First-principles data

## bare (110)-oriented copper surface, ordered monolayer of the amine C18H39N (R-NH2 → RNH2*, R = octadecyl), packing density 5.58 molecules/nm², 1 per supercell
rev-vdW-DF2 results
remark: this kind of calculation missed its lab check; such changes were mostly too negative; a thicker slab binds a little more weakly
work function change upon coating: -2.71 eV

## α-cristobalite SiO2(101) with 4.9 single silanols per nm², loss peak (mostly the O-H stretch of weakly hydrogen-bonded OH bonded to Si; the higher in wavenumber of 2 such) in the infrared difference spectrum (after less before, reacting groups only, field normal to the surface, 20 cm-1 line width) of the step O-HfI3* + H2S → O-HfI2(SH)* + HI (earlier: HfI4 binds at O-H and loses I as HI), 1.6 nm² cell
r²SCAN+rVV10 results
remark: such values missed their lab check in r2SCAN+rVV10; the product may have lower forms
harmonic frequency: 3780 cm-1

## antipolar orthorhombic (Pbca) Hf0.5Zr0.5O2 with Mg on 3.12% of the cation sites and Ta on 6.25% of the cation sites, stress-free, one quasi-random Zr15Hf14Ta2MgO64 cell
DFT-LDA results
remark: not checked against measurements
shortest pseudocubic lattice parameter: 4.955 angstrom
second-longest pseudocubic lattice parameter: 5.007 angstrom
long-axis lattice parameter of the pseudocubic cell: 5.182 angstrom

## 2H-MoS2 (P63/mmc), Si on S's site
HSE06 hybrid DFT results
remark: a charge may not be stable
(2−/1−) CTL below the CBM: 0.19 eV

## cadmium-doped AlAs (F-43m) with a dopant concentration of 6.8×10²⁰ atoms/cm³ (3.12% of the aluminum replaced), periodic charge-neutral doping, pristine r2SCAN lattice constants, SOC not included
HSE06 on r²SCAN geometries results
remark: not checked against measurements
hole Fermi energy (E_v − E_F) with the acceptors replaced by host atoms and their holes compensated by jellium: 0.153 eV

## CHC(O)CCHCO* → CHC(O)CCHC* + O* on Ir(100)
harmonic transition-state theory on RPBE//rev-vdW-DF2 results
log10 k_f(200 °C) in s⁻¹: -1.4
log10 k_f(300 °C) in s⁻¹: 0.9
log10 k_f(400 °C) in s⁻¹: 2.6
log10 of the reverse reaction rate per site in s⁻¹ at unit coverages and 300 °C: 3.6

## aqueous cleavage of the Si-C bond of SiF3-CH2OH (a cluster model of a low-k film, as made or after a plasma) by OH⁻, explicit solvation by 3 further H2O, 1 mol dm⁻³ etchant, by an associative mechanism
DLPNO-CCSD(T)/CBS//B3LYP-D4 plus ωB97M-V/SMD solvation results
remark: this method missed its lab check; the change with temperature is unreliable
common logarithm of the transition-state theory (TST) rate per bond per second in 1 molar etchant at 80 °C: -9.2

## layered hexagonal (held flat) AlN with Ga on 4.17% of the cation sites and Y on 4.17% of the cation sites, stress-free, one quasi-random Al44Ga2Y2N48 cell
r²SCAN+rVV10 results
remark: the same calculation in HSE06 missed its lab check
calculated band gap E_g (counting any defect levels): 3.5 eV